gaseous ZnH(OiPr), name: hydrido(isopropoxo)zinc | r2SCAN-D4//ωB97X-D3(BJ) (remark: not checked against measurements) | vertical IP: 9.22 eV | adiabatic ionization energy: 8.84 eV
the gas-phase insertion Al(CH3)2Cl + SiF2 → Al(SiClF2)(CH3)2 | PBE0-D3(BJ) on a saddle from the learned potential OrbMol-v2 (remark: not checked against measurements; DFT didn't confirm this saddle) | electronic energy of the transition structure in step 2 of the 2-step singlet mechanism referenced to the isolated reactants: -79.2 kJ mol⁻¹